First-principles data

crystal & space group & case & method & remark & result & experimental value \\
\hline
URu2Si2 & I4/mmm & - & LDA & not the ground state & DOS within ~0.2 eV of E$_{F}$ 1.516 states/eV per atom; near-E$_{F}$ spin polarization 55.41 %; maximum local spin moment 1.340 Bohr magnetons & ordered moment 0.03 μB (CeCu2Si2 type, for U) \\
La$_{2}$SbSe & - & slab cut parallel to the (11$\bar{2}$0) plane, slab thickness ca. 9 Å, Miller indices {110} referred to the underlying cubic lattice & HSE06 & - & DOS within ~0.2 eV of E$_{F}$ 0.389 states/eV per atom & - \\
Zr2AuAl2 & P4/mbm & (100) surface, 9.8 Å film & r²SCAN+SOC & - & DOS within ~0.2 eV of E$_{F}$ 0.585 states/eV per atom & - \\
intermetallic V$_{8}$Pt & I4/mmm & (101) facet, 11.4-Å-thick slab & r2SCAN & - & DOS within ~0.2 eV of E$_{F}$ 1.038 states/eV per atom & - \\